Compound & Space group & Functional & Remark & Alloy formation enthalpy from the P4/mmm parent compounds Sc2HfInC and Sc2HfAlC [meV atom⁻¹] \\
\hline
Sc4Hf2AlInC2 & I4/mmm & DFT-LDA & doubtful: it includes the strain energy of another functional's geometry & 0.496 \\